Calculated properties

Compound, System, Theory, Remark, Result
α-cristobalite SiO2(101) with a single-silanol density of 4.9 nm⁻², "band of the torsion of OH bonded to Si (one mode per cell) at the reacting site before the step Hf-O-H* + SiMe3(NMe2) → Hf-O-SiMe3* + HNMe2 (earlier: HfCl4 binds at O-H and loses Cl as HCl, then H2O replaces the grafted group's Cl with OH, releasing HCl (three times)), cell area 1.6 nm²", rev-vdW-DF2, not checked against measurements, per-cell infrared absorption intensity for light polarized normal to the surface 22 km/mol
a-InGaZnO4 with 6.9 surface OH sites per nm², "band of the bend of NH bonded to C and Si (mixed with the antisymmetric deformation of CH3 bonded to C; the higher in wavenumber of 2 such; one mode per cell) at the reacting site before the step O-SiH2(NHtBu)* + H2O → O-SiH2(OH)* + tBuNH2 (earlier: SiH2(NHtBu)2 binds at O-H and loses NHtBu as tBuNH2), cell area 1.2 nm²", r2SCAN+rVV10, "not checked against measurements; one small patch, and a learned potential made the glass", per-cell infrared absorption intensity for light polarized normal to the surface 0.1 km/mol
Al(111) (clean), "band of the Al-O stretch of O bonded to Al and Mo (mixed with the antisymmetric Al-O stretch of O bonded to three Al; one mode per cell) at the reacting site after the step MoO2Cl2 → MoOCl2* + O*, cell area 1.1 nm²", DFT (PBEsol), not checked against measurements; the product may have lower forms, per-cell infrared absorption intensity for light polarized normal to the surface 0.0 km/mol
β-Si3N4(0001) with 6.0 NH2 and 6.0 NH per nm², "band of the antisymmetric N-C stretch of CH3 bonded to N (2 modes per cell) at the reacting site before the step N-Hf(NH2)(NMe2)2* + NH3 → N-Hf(NH2)2(NMe2)* + HNMe2 (earlier: Hf(NMe2)4 binds at N-H and loses NMe2 as HNMe2, then NH3 replaces the grafted group's NMe2 with NH2, releasing HNMe2), 1.5 nm² cell", DFT (PBEsol), not checked against measurements, per-cell infrared absorption intensity for light polarized normal to the surface 12 km/mol
bare monoclinic HfO2(-111), "band of the antisymmetric Mo-F stretch of F bonded to Mo (one mode per cell) at the reacting site after the step MoF6 → MoF5* + F*, 1.3 nm² cell", DFT (PBEsol), "not checked against measurements; other bonds also changed, which the equation doesn't show; the product may have lower forms", per-cell infrared absorption intensity for light polarized normal to the surface 0.0 km/mol
bare Mo(110), "band of the skeletal bend at CH bonded to two C and O (mixed with the rock of CH3 bonded to C; one mode per cell) at the reacting site after the step AlMe2(OiPr) → AlMe(OiPr)* + Me*, 1.1 nm² cell", r2SCAN+rVV10, not checked against measurements; the product may have lower forms, per-cell infrared absorption intensity for light polarized normal to the surface 1.5 km/mol
Si(110) slab with H atoms on the remaining surface sites, "band of the symmetric Ge-H stretch of GeH3 bonded to Ge (mixed with the symmetric Ge-H stretch of GeH3 bonded to Si; one mode per cell) at the reacting site after the step Ge2H6(g) → GeH3* + GeH3* (at two bonded surface atoms (bare Si and bare Ge)), cell area 1.3 nm²", DFT (PBEsol), "not checked against measurements; the product may have lower forms; rough, from few k-points", total in-plane IR intensity per cell (both components added) 1.6 km/mol
clean Si0.5Ge0.5(001)-2×1, "band of the symmetric As-H stretch of AsH2 bonded to Si (one mode per cell) at the reacting site after the step AsH3(g) → AsH2* + H* (at the two atoms of one dimer (bare Si and bare Si)), 2.5 nm² cell", r2SCAN+rVV10, not checked against measurements; the product may have lower forms, per-cell infrared absorption intensity for light polarized normal to the surface 0.0 km/mol
AlN(10-10) with 1 ML NH2 atop surface Al and 1 ML H atop surface N (one per site), "band of the bend of NH bonded to three Al (the highest in wavenumber of 3 such; one mode per cell) at the reacting site after the step N-H* + N-Hf(NH2)3* → (N)2Hf(NH2)2* + NH3 (earlier: HfCl4 binds at N-H and loses Cl as HCl, then NH3 replaces the grafted group's Cl with NH2, releasing HCl (three times)), cell area 0.9 nm²", DFT (PBEsol), "not checked against measurements; the product may have lower forms; rough, from few k-points", total in-plane IR intensity per cell (both components added) 53 km/mol
Ru(0001) (clean), "band of the skeletal bend at C bonded to Co, O and three Ru (one mode per cell) at the reacting site after the step CoCp(CO)2 → Co(C5H5)(CO)* + CO*, cell area 1.0 nm²", r2SCAN+rVV10, not checked against measurements; the product may have lower forms, per-cell infrared absorption intensity for light polarized normal to the surface 0.0 km/mol
clean p(2×2)-reconstructed Ge(100) surface with asymmetric dimers, "band of the Hf-N stretch of N bonded to two C and Hf (one mode per cell) at the reacting site after the step Hf(NEtMe)4 → Hf(NEtMe)3* + NEtMe*, cell area 1.3 nm²", rev-vdW-DF2, not checked against measurements; the product may have lower forms, per-cell infrared absorption intensity for light polarized normal to the surface 4.4 km/mol
OH-terminated α-Al2O3(0001) with 15.3 bridging OH nm⁻², "band of the symmetric C-H stretch of CH3 bonded to C (2 modes per cell) at the reacting site after the step Ru(dmbd)(CO)3 → Ru(dmbd)(CO)2* + CO (dmbd = 2,3-dimethylbutadiene), cell area 1.4 nm²", DFT (PBEsol), not checked against measurements; the product may have lower forms, per-cell infrared absorption intensity for light polarized normal to the surface 22 km/mol
4H-SiC(0001) surface with each topmost Si atom terminated by one OH group, "band of the bend of OH bonded to Si (the lower in wavenumber of 2 such; 10 modes per cell) at the reacting site before the step O-H* + HfCl4 → O-HfCl3* + HCl, cell area 1.0 nm²", DFT (PBEsol), not checked against measurements; an idealized termination, per-cell infrared absorption intensity for light polarized normal to the surface 3.6 km/mol
"Ir(111), with a quarter layer of O in fcc hollows (2×2)", "band of the C-H stretch of CH bonded to two C and Pt (3 modes per cell) at the reacting site after the step Pt(MeCp)Me3 → C9H15Pt* + H* (Pt(MeCp)Me3 dissociates at a C-H bond of the ring's methyl), 1.0 nm² cell", rev-vdW-DF2, not checked against measurements; the product may have lower forms, per-cell infrared absorption intensity for light polarized normal to the surface 0.3 km/mol
Ta(110) (clean), "band of the C-H stretch of CH bonded to two C and two Ta (4 modes per cell) at the reacting site after the step RuCp2 → Ru(C5H5)* + C5H5*, cell area 1.2 nm²", DFT (PBEsol), not checked against measurements; the product may have lower forms, per-cell infrared absorption intensity for light polarized normal to the surface 0.9 km/mol